Computed values

Q: What does r2SCAN give for Li6NO5I (F-43m, cubic)?
A: The density is 3.100 g/cm³, the mean distance to the nearest neighbour is 1.771 Å, the lattice constant a is 8.255 Å and the mean distance from the N site to its 4 nearest neighbours is 1.388 Å.

Task: estimate the r2SCAN result for ZrWSn2Se3S5 (P1, triclinic).
Answer: density 5.046 g/cm³, mean distance to the nearest neighbour 2.495 Å, lattice constant a 7.230 Å, lattice constant b 7.432 Å, lattice constant c 7.493 Å and mean distance from S to its 3 nearest neighbours 2.552 Å

Task: estimate the r2SCAN result for Hf4CN3 (P-3m1, trigonal).
Answer: density 13.45 g/cm³, mean distance to the nearest neighbour 2.262 Å, lattice constant a 3.167 Å and mean distance from the Hf site to its 6 nearest neighbours 2.282 Å

Q: What does r2SCAN give for Hf2Nb2CN3 (P-3m1, trigonal)?
A: The density is 10.94 g/cm³, the mean distance to the nearest neighbour is 2.218 Å, the lattice constant a is 3.081 Å, the lattice constant c is 11.02 Å and the mean distance from the Nb site to its 6 nearest neighbours is 2.228 Å.